Crystal  Symmetry  Case  Functional  Remark  Result
In2NAs  Pmc21  (110) surface, 16.9 Å film  r2SCAN+SOC  doubtful: it includes the strain energy of another functional's geometry  surface energy 0.5 J/m2
Ba₂CuAgF₁₂  C2/m, No. 12  -  r2SCAN meta-GGA  -  volume 14 Å³/atom
Ag2ClF2  Fddd  (001) surface, 7.1 Å film  optB88-vdW  -  density of states within about 0.2 eV of the Fermi level 0.570 states/eV per atom
ZrTi₃N₂  Amm2, No. 38  neutral antisite Ti on the Zr sublattice (Ti_Zr), 24-atom cell, from the pure elements  HSE06 hybrid DFT  doubtful: it includes the strain energy of another functional's geometry  defect formation energy 0.0 eV
BaBi₂O₄  R-3m, No. 166  two-dimensional (2D) nanosheet, 2 layers  DFT (PBEsol)  -  ionization energy 4.4 eV
(110) Fe₄PtNi surface  Pmmm, No. 47  6.2 Å film  HSE06 hybrid DFT  -  work function 4.7 eV
In₇GaP₈  Fmm2, No. 42  neutral antisite P on the In sublattice (P_In) (site 1 of 3), 32-atom cell  DD-r2SCANH  doubtful: the moment doesn't fit the electron count, so bands are partly filled on this k-mesh  net spin moment of the cell 1 μB; largest spin moment on one atom 0.129 μB
Cr2SbTe6  P-31m  (11-20) surface, 7.0 Å film  DFT (PBEsol)  not the ground state  net moment 0.4 μB/atom